{"formula": "TaW4Ir5", "sg": "P4/mmm", "xc": "PET-OMat-S (machine-learned potential)", "ΔHf [eV atom⁻¹]": -0.3}
{"formula": "SnGe7Si4", "sg": "Pm", "xc": "r2SCAN meta-GGA", "ΔHf [eV atom⁻¹]": 0.0}